1. Ag2Zn5 in R-3m: r²SCAN Ag 4d orbital occupancy per atom 9.9, band center ε_4d − EF of occupied Ag states -5.62 eV, Zn 3d orbital occupancy per atom 10, band center ε_3d − EF of occupied Zn states -8.08 eV
2. K3PbCd2F9 in P-3m1: r²SCAN K 3p orbital occupancy per atom 6.0, barycentre of the filled part of the K 3p band referenced to the valence band edge Ev -12.31 eV, Pb 6s orbital occupancy per atom 1.9, barycentre of the filled part of the Pb 6s band referenced to the valence band edge Ev -4.64 eV, Pb 6p orbital occupancy per atom 0.6, barycentre of the filled part of the Pb 6p band referenced to the valence band edge Ev -3.60 eV
3. RbGd(SO4)2·H2O in P2_1/c: r²SCAN Rb 4p orbital occupancy per atom 6.0, barycentre of the filled part of the Rb 4p band referenced to the valence band edge Ev -7.96 eV, Gd 5d orbital occupancy per atom 1.1, barycentre of the filled part of the Gd 5d band referenced to the valence band edge Ev -4.02 eV, Gd 4f orbital occupancy per atom 7.1, barycentre of the filled part of the Gd 4f band referenced to the valence band edge Ev -2.50 eV
4. Zr4RhCu in P4/mmm: r²SCAN Zr 4d orbital occupancy per atom 3.1, band center ε_4d − EF of occupied Zr states -1.70 eV, Rh 4d orbital occupancy per atom 8.3, band center ε_4d − EF of occupied Rh states -3.06 eV, Cu 3d orbital occupancy per atom 9.7, band center ε_3d − EF of occupied Cu states -3.30 eV
5. GeOF2 in C2/m: r2SCAN+rVV10 F 2p orbital occupancy per atom 5.5, barycentre of the filled part of the F 2p band referenced to the valence band edge Ev -2.18 eV
6. Sr2MgAg3In4 in P-4m2: r²SCAN Ag 4d orbital occupancy per atom 9.8, band center ε_4d − EF of occupied Ag states -5.03 eV, In 5s orbital occupancy per atom 1.5, band center ε_5s − EF of occupied In states -5.46 eV, In 5p orbital occupancy per atom 2.7, band center ε_5p − EF of occupied In states -2.04 eV
7. NaNb10O18 in P2_1/c: r²SCAN Nb 4d orbital occupancy per atom 3.0, barycentre of the filled part of the Nb 4d band referenced to the valence band edge Ev -4.03 eV, O 2p orbital occupancy per atom 4.9, barycentre of the filled part of the O 2p band referenced to the valence band edge Ev -5.10 eV
8. TlBa2SbO6 in Fm-3m: r²SCAN Sb 5s orbital occupancy per atom 0.7, barycentre of the filled part of the Sb 5s band referenced to the valence band edge Ev -7.49 eV, Sb 5p orbital occupancy per atom 1.1, barycentre of the filled part of the Sb 5p band referenced to the valence band edge Ev -4.13 eV, O 2p orbital occupancy per atom 5.2, barycentre of the filled part of the O 2p band referenced to the valence band edge Ev -1.62 eV
9. Ca5PtAu4 in P4/mmm: r²SCAN Pt 5d orbital occupancy per atom 9.5, band center ε_5d − EF of occupied Pt states -2.79 eV, Au 5d orbital occupancy per atom 9.9, band center ε_5d − EF of occupied Au states -4.76 eV
10. Au2PtIn in P4/mmm: r²SCAN In 5p orbital occupancy per atom 2.2, band center ε_5p − EF of occupied In states -4.79 eV
11. YTaNi2Sn2 in Pmn21: r²SCAN Y 4d orbital occupancy per atom 2.3, barycentre of the filled part of the Y 4d band referenced to the valence band edge Ev -2.05 eV, Ta 5d orbital occupancy per atom 4.0, barycentre of the filled part of the Ta 5d band referenced to the valence band edge Ev -2.22 eV, Ni 3d orbital occupancy per atom 8.8, barycentre of the filled part of the Ni 3d band referenced to the valence band edge Ev -2.10 eV
12. K3YBi2Te6 in C2/m: r2SCAN+rVV10 K 3p orbital occupancy per atom 6.0, barycentre of the filled part of the K 3p band referenced to the valence band edge Ev -13.57 eV, Y 4d orbital occupancy per atom 1.8, Bi 6s orbital occupancy per atom 2.0, barycentre of the filled part of the Bi 6s band referenced to the valence band edge Ev -10.15 eV, Bi 6p orbital occupancy per atom 2.5
13. Mn3Cr2Ti(PO4)6 in P1: r2SCAN+U P 3p orbital occupancy per atom 1.0, barycentre of the filled part of the P 3p band referenced to the valence band edge Ev -6.82 eV, O 2p orbital occupancy per atom 5.0, barycentre of the filled part of the O 2p band referenced to the valence band edge Ev -4.65 eV
14. PtTe5 in P2/m: r2SCAN+rVV10 Pt 5d orbital occupancy per atom 8.9, band center ε_5d − EF of occupied Pt states -4.21 eV, Te 5s orbital occupancy per atom 1.9, band center ε_5s − EF of occupied Te states -11.63 eV, Te 5p orbital occupancy per atom 4.0, band center ε_5p − EF of occupied Te states -3.44 eV
15. Nb2V3B6 in Cmmm: r²SCAN Nb 4d orbital occupancy per atom 4.2, band center ε_4d − EF of occupied Nb states -3.45 eV, V 3d orbital occupancy per atom 3.9, band center ε_3d − EF of occupied V states -2.60 eV, B 2p orbital occupancy per atom 2.5, band center ε_2p − EF of occupied B states -5.05 eV
16. V12FeGa3 in Pmmm: r²SCAN V 3d orbital occupancy per atom 4.0, band center ε_3d − EF of occupied V states -1.58 eV, Fe 3d orbital occupancy per atom 6.8, band center ε_3d − EF of occupied Fe states -2.42 eV, Ga 4s orbital occupancy per atom 1.2, band center ε_4s − EF of occupied Ga states -7.35 eV
17. C3H10CdNO7P in Cc: r2SCAN+rVV10 C 2p orbital occupancy per atom 2.6, barycentre of the filled part of the C 2p band referenced to the valence band edge Ev -5.06 eV, P 3p orbital occupancy per atom 1.3, barycentre of the filled part of the P 3p band referenced to the valence band edge Ev -4.75 eV, O 2p orbital occupancy per atom 5.0, barycentre of the filled part of the O 2p band referenced to the valence band edge Ev -2.65 eV
18. RaAg2GeS4 in I-42m: r²SCAN Ag 4d orbital occupancy per atom 9.9, barycentre of the filled part of the Ag 4d band referenced to the valence band edge Ev -3.64 eV, Ge 4s orbital occupancy per atom 1.2, barycentre of the filled part of the Ge 4s band referenced to the valence band edge Ev -10.89 eV, Ge 4p orbital occupancy per atom 2.2, S 3p orbital occupancy per atom 4.9
19. PbYbBr4 in P2/m: r2SCAN+rVV10 Yb 4f orbital occupancy per atom 13.9, barycentre of the filled part of the Yb 4f band referenced to the valence band edge Ev -0.08 eV, Br 4p orbital occupancy per atom 5.3, barycentre of the filled part of the Br 4p band referenced to the valence band edge Ev -5.07 eV
20. Nb6CoGa2 in P-62m: r²SCAN Nb 4d orbital occupancy per atom 4.2, band center ε_4d − EF of occupied Nb states -1.98 eV, Co 3d orbital occupancy per atom 7.8, band center ε_3d − EF of occupied Co states -2.48 eV, Ga 4s orbital occupancy per atom 1.0, band center ε_4s − EF of occupied Ga states -6.91 eV
21. C4H5EuN2O7S in P2_1/c: r2SCAN+rVV10 S 3p orbital occupancy per atom 1.2, band center ε_3p − EF of occupied S states -6.83 eV
22. tin(II) carbonate in Pnma: r²SCAN Sn 5s orbital occupancy per atom 1.8, barycentre of the filled part of the Sn 5s band referenced to the valence band edge Ev -3.87 eV, Sn 5p orbital occupancy per atom 1.0, barycentre of the filled part of the Sn 5p band referenced to the valence band edge Ev -3.84 eV, C 2p orbital occupancy per atom 1.4, barycentre of the filled part of the C 2p band referenced to the valence band edge Ev -6.85 eV
23. La7PtBr12 in R-3: r2SCAN+rVV10 La 5d orbital occupancy per atom 1.9, band center ε_5d − EF of occupied La states -3.29 eV, La 4f orbital occupancy per atom 0.2, band center ε_4f − EF of occupied La states -3.19 eV, Pt 5d orbital occupancy per atom 8.6, band center ε_5d − EF of occupied Pt states -3.97 eV
24. La3Sn7 in Cmmm: r²SCAN La 5d orbital occupancy per atom 2.3, band center ε_5d − EF of occupied La states -2.36 eV, La 4f orbital occupancy per atom 0.2, band center ε_4f − EF of occupied La states -1.19 eV, Sn 5s orbital occupancy per atom 1.5, band center ε_5s − EF of occupied Sn states -6.96 eV
25. Hf3Zr3MnSn2 in P-62m: r²SCAN Sn 5s orbital occupancy per atom 1.3, band center ε_5s − EF of occupied Sn states -7.95 eV, Sn 5p orbital occupancy per atom 3.0, band center ε_5p − EF of occupied Sn states -2.82 eV
26. Y6RhSn2 in P-62m: r²SCAN Y 4d orbital occupancy per atom 2.0, band center ε_4d − EF of occupied Y states -1.51 eV, Rh 4d orbital occupancy per atom 8.4, band center ε_4d − EF of occupied Rh states -2.44 eV, Sn 5s orbital occupancy per atom 1.4, band center ε_5s − EF of occupied Sn states -7.37 eV
27. C26H28Cl2CuN4O8 in P-1: r2SCAN+rVV10 N 2p orbital occupancy per atom 3.0, barycentre of the filled part of the N 2p band referenced to the valence band edge Ev -6.49 eV, H 1s orbital occupancy per atom 0.6, barycentre of the filled part of the H 1s band referenced to the valence band edge Ev -6.00 eV, Cu 3d orbital occupancy per atom 9.3, barycentre of the filled part of the Cu 3d band referenced to the valence band edge Ev -2.06 eV
28. CsLiTlCl3 in P2_1/m: r2SCAN+rVV10 Cs 5p orbital occupancy per atom 6.0, barycentre of the filled part of the Cs 5p band referenced to the valence band edge Ev -6.84 eV, Tl 6s orbital occupancy per atom 1.9, barycentre of the filled part of the Tl 6s band referenced to the valence band edge Ev -2.91 eV, Tl 6p orbital occupancy per atom 0.8, Cl 3p orbital occupancy per atom 5.7
29. La3Rh6Bi5 in Pmmn: r²SCAN La 5d orbital occupancy per atom 2.1, band center ε_5d − EF of occupied La states -2.48 eV, La 4f orbital occupancy per atom 0.2, band center ε_4f − EF of occupied La states -1.74 eV, Rh 4d orbital occupancy per atom 8.5, band center ε_4d − EF of occupied Rh states -2.36 eV
30. Mg2Cu3In in P63/mmc: r²SCAN Cu 3d orbital occupancy per atom 9.8, band center ε_3d − EF of occupied Cu states -3.15 eV, In 5s orbital occupancy per atom 1.5, band center ε_5s − EF of occupied In states -6.23 eV, In 5p orbital occupancy per atom 3.4, band center ε_5p − EF of occupied In states -3.14 eV
31. C12H11N3O3 in P-1: r2SCAN+rVV10 C 2p orbital occupancy per atom 2.6, barycentre of the filled part of the C 2p band referenced to the valence band edge Ev -5.12 eV, H 1s orbital occupancy per atom 0.6, barycentre of the filled part of the H 1s band referenced to the valence band edge Ev -5.42 eV, O 2p orbital occupancy per atom 4.4, barycentre of the filled part of the O 2p band referenced to the valence band edge Ev -3.81 eV
32. Ti3Pt7 in C2/m: r²SCAN Ti 3d orbital occupancy per atom 2.8, band center ε_3d − EF of occupied Ti states -3.15 eV, Pt 5d orbital occupancy per atom 8.9, band center ε_5d − EF of occupied Pt states -4.18 eV